Simulation summary

rev-vdW-DF2 run on pristine (0001) facet of alpha-Al2O3, band of the antisymmetric Mo-F stretch of F bonded to Mo (one mode per cell) at the reacting site after the step MoF6 → MoF5* + F*, 1.4 nm² cell (remark: such values missed their lab check in r2SCAN+rVV10; the product may have lower forms; less sure, as it couples to atoms that were held) finished: wave number (harmonic) = 610 cm⁻¹
PBEsol at r²SCAN's lattice run on sphalerite-type cadmium telluride, P-Cl pair (P_Te–Cl_Te), charge 0, Cs symmetry, local vibrational mode: the 3rd highest of 4, mainly a stretch of Cd-P finished: harmonic mode frequency ω (64-site supercell, Brillouin zone sampled at one point) = 275 cm⁻¹
r²SCAN+rVV10 run on adsorbate-free Ir(111), band of the rock of CH3 bonded to C (the 3rd highest in wavenumber of 3 such; 4 modes per cell) at the reacting site before the step ZnEt* → Zn* + Et* (earlier: ZnEt2 dissociates at its bond to Et), 1.0 nm² cell (remark: such values missed their lab check in r2SCAN+rVV10; noisy force constants) finished: intensity-weighted average harmonic wavenumber = 940 cm⁻¹, harmonic vibrational frequency upon H-to-D isotopic substitution = 696 cm⁻¹
DFT-r2SCAN run on hexagonal germanium oxide, Si-F pair (Si_Ge–F_O), charge +1, C1 symmetry, local vibrational mode: the 4th highest of 9, in a phonon gap (remark: its lab check passed, but had no case like this) finished: wave number within the harmonic approximation = 668 cm⁻¹, harmonic vibrational frequency with silicon-30 substituted for the defect's silicon-28 atom = 661 cm⁻¹, ω_harm (¹⁶O→¹⁸O, one O at 1.62 Å from defect Si) = 656 cm⁻¹
DFT-PBEsol run on hydroxylated monoclinic HfO2(001), with 7.6 bridging OH per nm², band of the O-H stretch of hydrogen-bonded OH bonded to two Hf (the highest in wavenumber of 3 such; one mode per cell) at the reacting site before the step O-H* + (O)2HfCl2* → (O)3HfCl* + HCl (earlier: HfCl4 binds at O-H and loses Cl as HCl, then the grafted group loses Cl as HCl to another O-H; one surface proton had also moved), 1.1 nm² cell (remark: such values missed their lab check in r2SCAN+rVV10) finished: wave number (harmonic) = 3029 cm⁻¹
DFT-PBEsol run on low-cristobalite SiO2(101) (single-silanol coverage: 4.9 nm⁻²), band of the bend of OH bonded to Si (mixed with the Si-O stretch of OH bonded to Si; motion of the slab's own bonds; the higher in wavenumber of 2 such; 2 modes per cell) at the reacting site before the step O-SiMe3* + AlMe3 → O-AlMe2* + SiMe4 (earlier: SiMe3(NMe2) binds at O-H and loses NMe2 as HNMe2), 1.6 nm² cell (remark: such values missed their lab check in r2SCAN+rVV10) finished: intensity-weighted average harmonic wavenumber = 978 cm⁻¹
DFT-PBEsol run on hydroxylated h-La2O3(0001) slab carrying 10.0 OH groups per nm², band of the bend of OH bonded to three La (mixed with the bend of OH bonded to Hf and two La; the 3rd highest in wavenumber of 4 such; 6 modes per cell) at the reacting site before the step O-H* + O-HfCl3* → (O)2HfCl2* + HCl (earlier: HfCl4 binds at O-H and loses Cl as HCl), 1.2 nm² cell (remark: such values missed their lab check in r2SCAN+rVV10; one of several forms of this termination) finished: intensity-weighted average harmonic wavenumber = 517 cm⁻¹
r²SCAN+rVV10 run on (NH2 + H)/Si(100)-(2×1) with one pair on every dimer and all pairs oriented alike along the row, gain peak (mostly the symmetric C-H stretch of CH3 bonded to Si) in the infrared difference spectrum (after less before, reacting groups only, field normal to the surface, 20 cm-1 line width) of the step N-H* + SiMe3(NMe2) → N-SiMe3* + HNMe2, 1.2 nm² cell (remark: the product may have lower forms) finished: wave number (harmonic) = 3014 cm⁻¹
r²SCAN+rVV10 run on β-Si3N4(0001) surface terminated with 6.0 NH2 and 6.0 NH per nm², band of the antisymmetric Si-N stretch of N bonded to Hf and three Si (mixed with the Si-N stretch of NH bonded to Hf and Si; the lower in wavenumber of 2 such; one mode per cell) at the reacting site after the step N-Hf(NH2)(NMe2)2* + NH3 → N-Hf(NH2)2(NMe2)* + HNMe2 (earlier: Hf(NMe2)4 binds at N-H and loses NMe2 as HNMe2, then NH3 replaces the grafted group's NMe2 with NH2, releasing HNMe2), 1.5 nm² cell (remark: such values missed their lab check in r2SCAN+rVV10; the product may have lower forms) finished: wave number (harmonic) = 882 cm⁻¹
PBEsol at r²SCAN's lattice run on wurtzite gallium(III) nitride, P-Ca pair (P_N–Ca_Ga), charge 0, C3v symmetry, local vibrational mode: the 2nd highest of 2, mainly a stretch of Ca-P, in a phonon gap (remark: its lab check passed, but had no case like this) finished: wave number within the harmonic approximation = 377 cm⁻¹
HSE06 at r²SCAN's lattice run on wurtzite zinc(II) oxide in #186, Si-N pair (Si_Zn–N_O), charge +1, Cs symmetry, local vibrational mode: the highest of 10, shared by the defect's N and Si (remark: its lab check passed, but had no case like this) finished: wave number within the harmonic approximation = 942 cm⁻¹
DFT-PBEsol run on unpassivated Ge(100) reconstructed into asymmetric dimers with p(2×2) periodicity, band of the antisymmetric N-C stretch of CH3 bonded to N (mixed with the rock of CH3 bonded to N; the higher in wavenumber of 2 such; 4 modes per cell) at the reacting site after the step Hf(NMe2)4 → Hf(NMe2)3* + NMe2*, 1.3 nm² cell (remark: another conformer than in r2SCAN+rVV10; the product may have lower forms) finished: intensity-weighted average harmonic wavenumber = 1173 cm⁻¹